DFT results

In4Al2As3Sb3 in P3m1 by revPBE+D3(BJ) (remark: doubtful: it includes the strain energy of another functional's geometry) => heat of formation -0.08 eV/atom
PbZnSSe in #38 by DFT-PBE => calculated electronic band gap 0.00 eV